First-principles data

crystal & symmetry & method & result \\
\hline
HfPt$_2$Se$_5$Te & P3m1 & DFT (LDA) & density of states within about 0.2 eV of the Fermi level 0.168 states/eV per atom \\
MnFe$_3$Al$_4$ & P4/mmm & r2SCAN+rVV10 & bulk modulus 147 GPa \\